First-principles data

Calculations on gallium phosphide (100) (F-43m) on an InGaP2 (001) (P-4m2) [zincblende (100)] substrate, coincidence cell 3 with HSE06 (remark: not checked against measurements) yield a hole barrier from GaP into InGaP2 of -0.15 eV.